DFT results

[DFT-r2SCAN] ErZnIn (P63/mmc): magnitude of C_Q(In) = 155 MHz, highest nuclear quadrupole resonance frequency of indium = 25.9 MHz
[DFT-r2SCAN] NiCoLa₄ (P2₁/m): magnitude of C_Q(Ni) = 41.2 MHz, highest nuclear quadrupole resonance frequency of nickel = 22.8 MHz
[DFT-r2SCAN] AlNaSiS₄ (Cmcm): magnitude of C_Q(Al) = 2.38 MHz, highest nuclear quadrupole resonance frequency of aluminum = 0.715 MHz, main component V_zz of the EFG tensor at Si = 0.42 ×10²¹ V/m², EFG asymmetry (Si) = 0.49
[r2SCAN+rVV10] BiCuTi (Pmma): magnitude of C_Q(Cu) = 25.7 MHz, highest nuclear quadrupole resonance frequency of copper = 14.5 MHz, main component V_zz of the EFG tensor at Bi = 44.7 ×10²¹ V/m², EFG asymmetry (Bi) = 0.30, magnitude of C_Q(Bi) = 456 MHz, highest nuclear quadrupole resonance frequency of bismuth = 75.5 MHz